Task: estimate the r²SCAN result for WPt10Au4 (space group C2/m, #12).
Answer: bulk modulus 234 GPa